Calculated properties

| Compound | Space group | System | Theory | Remark | Result | experiment |
|---|---|---|---|---|---|---|
| monoclinic TaW3S7Te | Cm | - | r2SCAN+D3(BJ) | - | mean atomic volume 19 Å³/atom | - |
| hexagonal LiBaAs | P-6m2 | +2.4% biaxial strain in the (0001) plane | RPBE | - | total energy per atom referenced to zero strain 9.065 meV atom⁻¹; direction-averaged in-plane stress σ_ip (positive for tension) 1.911 GPa | - |
| orthorhombic CdP2 | Pna21 | - | r2SCAN | - | frequency of the lowest Γ-point optical mode (negative values denote imaginary frequencies) 57.61 cm-1 | - |
| tetragonal BaSc2HfO6 | P4/mmm | - | PBE | - | calculated E_g 1.6 eV | - |
| PbSnS2 | R3m | - | LDA | - | hole conductivity effective mass (directional harmonic mean) 0.600 m₀ | - |
| orthorhombic ordered W0.5Mo0.5O3 | Imma | at 4.5 GPa | LDA | - | calculated minimum vertical band gap 0.156 eV | - |
| Na2SrTa2Te7 | I4/mmm | - | PBE | - | mean atomic volume 36 Å³/atom | - |
| NbSiC2 | P63mc | - | PET-OMat-S (machine-learned potential) | - | bulk modulus B_0 184 GPa | - |
| Al2O3 | R3m | -3% biaxial strain in the (0001) plane | GW (G0W0@PBE) | - | calculated minimum vertical band gap 7.001 eV | unstrained Al2O3 (sapphire, R-3c): band gap = 9.0 eV (300 K) |
| InGaP2 | P3m1 | - | PBEsol | - | mean atomic volume 23 Å³/atom | - |
| hexagonal Laves phase TaCr2 | - | at 20 GPa | r2SCAN | without LO-TO splitting | highest phonon wavenumber at q = 0 (without LO–TO splitting) 444 cm-1 | - |
| hexagonal BP | P-6m2 | - | r2SCAN+rVV10 | - | D(E) averaged from about 0.2 eV below to about 0.2 eV above E_F 0.296 states/eV per atom; ⟨v_F⟩ 14.98 10⁵ m/s | - |
| tetragonal Pb2SnTiO6 | P4mm | +1.2% uniaxial strain along [110] | PET-MAD-S 1.6 (machine-learned potential) | - | mean atomic volume 13 Å³/atom | - |
| hexagonal TaZr2C3 | P-6m2 | - | SevenNet-l3i5 (machine-learned potential) | - | formation enthalpy -0.5 eV per atom | - |
| monoclinic ordered CdS0.25Se0.25Te0.5 | Pm | +1% uniaxial strain along [010] | PBE | - | mean atomic volume 32 Å³/atom | - |
| hexagonal InP | P63mc | on the lattice of InAs | MACE-MPA-0 (machine-learned potential) | - | C44 23.81 GPa; ν_H 0.232; v_L (polycrystal) 4.241 km/s; transverse sound velocity v_t of the polycrystalline aggregate 2.506 km/s; Debye characteristic temperature from elastic data 266.8 K | unstrained InP (F-43m): Poisson's ratio = 0.36, transverse speed of sound = 3.1 km/s; unstrained InP (zincblende, F-43m): longitudinal speed of sound = 5.13 km/s (300 K), Debye temperature = 321 K (300 K) |
| monoclinic ordered Hf0.5Zr0.5Se2 | Pc | - | PBE | - | calculated density 6.947 g/cm³; mean nearest-neighbour distance 2.656 Å; a 6.421 Å; b-axis length 6.723 Å; cell parameter along the c axis 6.485 Å; conventional unit-cell parameter β 90.51 ° | - |
| tetragonal Pb3C2Ge | I-4m2 | - | PET-OMat-S (machine-learned potential) | - | frequency of the lowest Γ-point optical mode (negative values denote imaginary frequencies) 46.20 cm-1 | - |
| SnSSe | - | free-standing 2D crystal | HSE06 | doubtful | electron affinity 4.8 eV | - |
| CuCrO2 | C2/m | +2.4% uniaxial strain along [001], other dimensions held | PBEsol | - | m_e* 0.91 m₀ | - |
| Pb2SSe | C2/m | +1% biaxial strain in the (001) plane | PBEsol | - | mean atomic volume 27 Å³/atom | - |
| half-Heusler HfPtGe | - | - | LDA | - | C44 88.22 GPa; ν_H 0.332; v_L (polycrystal) 4.567 km/s; transverse sound velocity v_t of the polycrystalline aggregate 2.290 km/s; Debye characteristic temperature from elastic data 288.8 K | - |
| rhombohedral ordered InGa0.5Al0.5O3 | R3 | +0.75% uniaxial strain along [0001] | PBE | - | a 5.223 Å; cell parameter along the c axis 14.34 Å; calculated density 6.211 g/cm³; mean nearest-neighbour distance 1.986 Å; minimum distance from In to its nearest neighbors 2.127 Å; longest In–X distance (X = first-shell neighbor) 2.328 Å | - |
| rhombohedral Bi | R-3m | -0.5% biaxial strain in the (0001) plane | PET-OMat-S (machine-learned potential) | without LO-TO splitting | highest phonon wavenumber at q = 0 (without LO–TO splitting) 94 cm-1 | unstrained Bi (rhombohedral, R-3m): highest zone-centre phonon = 90 cm⁻¹ (single crystal, 300 K, Raman scattering) |